At the the study of a defect (r2SCAN, against HSE06's band edges, with one trapped carrier's self-interaction removed) level, a Si atom occupying a Ga lattice site in GaAlO3 (R-3) shows a ΔE_f of the defect at midgap under optimal growth conditions for its formation of 0.46 eV.
At the the study of a defect (r2SCAN+rVV10, against HSE06's band edges) level, H in an interstitial position in LiGeB6 (Cmce) shows a ΔE_f of the defect at midgap under optimal growth conditions for its formation of 1.82 eV.